Computed values

Task: estimate the PBEsol result for SnGeSi4 (#44) (+1.5% biaxial strain in the (001) plane).
Answer: energy relative to the unstrained cell 4.078 meV/atom and mean in-plane stress, positive in tension 1.932 GPa

Q: What does rVV10 give for Ga2B2N3As (#25)?
A: The lattice constant a is 3.102 Å, the lattice constant b is 7.036 Å, the lattice constant c is 5.429 Å, the density is 3.896 g/cm³, the mean distance to the nearest neighbour is 1.728 Å and the shortest distance from B to its first shell of neighbours is 1.483 Å.

Task: estimate the optB88-vdW result for Sr2TiSnO6 (#87) (-4.5% biaxial strain in the (100) plane) (remark: doubtful).
Answer: electron effective mass 0.67 electron masses

Q: What does PBEsol+D3 give for InGaAl2N4 (#8) (+2% biaxial strain in the (001) plane)?
A: The calculated band gap is 1.6 eV.

Q: What does PBE give for MgGePBi (R3m) (remark: doubtful)?
A: The density of states within about 0.2 eV of the Fermi level is 0.367 states/eV per atom.

Q: What does PBE give for a free-standing 2D crystal of SnS (-1.5% biaxial strain in its plane)?
A: The ionization energy is 4.6 eV.

Task: estimate the rev-vdW-DF2 result for WMoO6 (P21/m) (+0.75% biaxial strain in the (001) plane).
Answer: longest distance from W to its first shell of neighbours 2.066 Å and strain normal to the (001) plane -1.133 %

Task: estimate the HSEsol result for KLiMn3O6 (#5) (at 12 GPa).
Answer: calculated band gap 2.4 eV